Q: What does r²SCAN+U give for a (010) slab of serrabrancaite (MnPO₄·H₂O) (terminated by 2 O, with 2 H and P beneath)?
A: The specific surface energy is 0.87 J/m^2.

Q: What does r2SCAN give for a (100)-oriented Na₂Mn(NH₂)₄ surface [P2₁/c] (terminated by 2 H, with a half-occupied layer of H, a half-occupied layer of N, N, a half-occupied layer of H and NaMn beneath)?
A: The specific surface energy is 0.18 J/m^2.

Task: estimate the r²SCAN+U result for a (111)-oriented Ca₅CoO₆ surface [C2/m] (Ca₂O₂-terminated, with CaCoO₂ beneath).
Answer: specific surface energy 1.11 J/m^2

Q: What does r2SCAN give for a (110)-oriented CuMnFeS₄ surface [P4₁22] (Cu-terminated, with Mn₂Fe₂S₈ beneath)?
A: The specific surface energy is 0.49 J/m^2.